DFT results

r²SCAN+rVV10 run on Ca3PN in Pm-3m, cubic finished: density = 2.67 g/cm³, energy above competing phases = 26 meV/atom, cohesive energy = 4.25 eV/atom